Simulation summary

We ran HISS on the (010) surface of In4GaP4As (space group Imm2) (4.1 Å film) and found that its calculated direct band gap is 2.309 eV.

We ran DFT (PBEsol) on a Ga atom occupying a Fe lattice site (GaFe) in Fe3 Ge1 (space group Pm-3m, cubic) (1-in-24 replacement) and found that its DOS within ~0.4 eV of E_F is 0.995 states/eV per atom, its spin polarization near the Fermi level is -52.23 %, its net magnetic moment of the simulation cell (spin only) is 45.23 μ_B and its maximum local spin moment is 2.222 μ_B.

When Fe7 Ir1 (space group I4/mmm, tetragonal) is calculated with HSE06 hybrid DFT, the DOS within ~0.2 eV of E_F is 0.387 states/eV per atom, the spin polarization near the Fermi level is -36.43 % and the maximum local spin moment is 3.161 μ_B.

When RuGeSi (space group P4/nmm) is calculated with r2SCAN-L, the formation energy from the elements is -0.20 eV per atom.

We ran DFT (PBEsol) on the (100) face of Fe1 Li1 N1 (space group Pmn21, orthorhombic) (t_film = 4.3 Å) (remark: doubtful) and found that its ionization potential (IP) is 3.47 eV.

We ran DFT-LDA on the (100) face of Al2 Ba1 Te4 (space group P4/nbm, tetragonal) (t_film = 4.2 Å) (remark: doubtful: it includes the strain energy of another functional's geometry) and found that its surface energy per unit area is 0.31 J/m2.

When an Au atom occupying a Zr lattice site (AuZr) (6-fold site) in Zr3AlC2 MAX phase (1-in-24 replacement) is calculated with HSE06 hybrid DFT, the DOS within ~0.4 eV of E_F is 0.270 states/eV per atom.

We ran r2SCAN+SOC on the neutral Hf vacancy (VHf) in Hf2 N2 Ti1 Zr1 (space group Amm2, orthorhombic) (24-atom supercell, elemental reference states) (remark: doubtful: it includes the strain energy of another functional's geometry) and found that its formation energy E_f is 3.83 eV.

When Mg5 S3 Se1 Te1 (space group Imm2, orthorhombic) is calculated with HSE06 hybrid DFT, the calculated density is 3.557 g/cm^3, the average nearest-neighbor distance is 2.619 angstrom, the unit-cell parameter a is 3.802 angstrom, the cell parameter along the b axis is 5.437 angstrom, the c-axis length is 19.16 angstrom and the mean Se–neighbor distance (6 nearest neighbors) is 2.755 angstrom.

We ran optB88-vdW on a Te atom occupying an O lattice site (TeO) (2-fold site) in pyrochlore In2Ge2O7 (1-in-28 replacement) (remark: doubtful) and found that its calculated largest gap near E_F is 0.225 eV. In experiments on undoped In2Ge2O7 (C2/m), the band gap is 4.43 eV.

When the (100) face of Ba1 Ir1 Ni1 Si2 (space group I-4m2, tetragonal) (t_film = 4.0 Å) is calculated with DFT (PBEsol), the surface energy per unit area is 1.36 J/m2.

When Ta2S5 (space group C2/c) is calculated with GW (G0W0 from PBE), the calculated band-gap energy is 1.00 eV.

When the (110) face of Ga2 Ir3 Zn1 (space group P4/mmm, tetragonal) (t_film = 6.4 Å) is calculated with r2SCAN+SOC, the work function Φ is 5.05 eV.

When the (11-20) face of As1 Sr1 (space group P-6m2, hexagonal) (t_film = 7.2 Å) is calculated with r2SCAN+SOC (remark: doubtful: it includes the strain energy of another functional's geometry), the surface energy per unit area is 0.90 J/m2.

When the neutral Ga vacancy (Vac_Ga) (site 1 of 2) in Ga3 Sn1 V12 (space group Pmmm, orthorhombic) (32-atom simulation cell) is calculated with r2SCAN meta-GGA, the DOS within ~0.4 eV of E_F is 1.238 states/eV per atom.

We ran DFT (PBEsol) on neutral N at an interstitial site (N_i) in Nb1 Pt12 Zn3 (space group P4/mmm, tetragonal) (32-atom simulation cell) and found that its DOS within ~0.4 eV of E_F is 0.632 states/eV per atom.

When the (110) face of Ba1 Cr1 O4 (space group I41/amd, tetragonal) (t_film = 8.3 Å) is calculated with HSE12, the ionization potential (IP) is 8.18 eV.

We ran DFT-LDA on La3 Y2 (space group R-3m, rhombohedral) (remark: doubtful: it includes the strain energy of another functional's geometry) and found that its formation energy from the elements is 0.06 eV per atom.

We ran r2SCAN meta-GGA on Ge1 Ni2 (space group P-62m, hexagonal) and found that its unit-cell parameter a is 6.476 angstrom and its c-axis length is 2.896 angstrom.

When the (0001) surface of Pt4B (space group R-3m) (21.0 Å film) is calculated with DFT (PBEsol), the DOS within ~0.2 eV of E_F is 0.712 states/eV per atom.

When Pd substituting for Ni in LaNiP (space group P63/mmc) (1 in 12) is calculated with HSE06 hybrid DFT (remark: doubtful: it includes the strain energy of another functional's geometry), the substitutional energy is -0.61 eV.

We ran DFT (PBEsol) on Cu2 Ni5 Ti1 (space group I4/mmm, tetragonal) and found that its elastic stiffness coefficient c33 is 255.1 GPa, its elastic stiffness coefficient c44 is 130.2 GPa, its Poisson's ratio (Hill) is 0.318, its longitudinal acoustic velocity (polycrystalline average) is 6.029 km/s, its polycrystalline transverse sound velocity is 3.118 km/s and its θ_D from elastic constants is 466.6 K.

We ran r2SCAN meta-GGA on neutral antisite Ga on the In sublattice (GaIn) (site 1 of 4) in As3 Ga2 In4 P3 (space group Pm, monoclinic) (24-atom simulation cell) and found that its calculated largest gap near E_F is 0.516 eV and its calculated ε(lowest unoccupied) − ε(highest occupied) is 0.516 eV.

We ran r2SCAN meta-GGA on neutral N at an interstitial site (N_i) in Mn1 Nb8 (space group I4/mmm, tetragonal) (27-atom simulation cell) (remark: doubtful) and found that its DOS within ~0.4 eV of E_F is 0.915 states/eV per atom.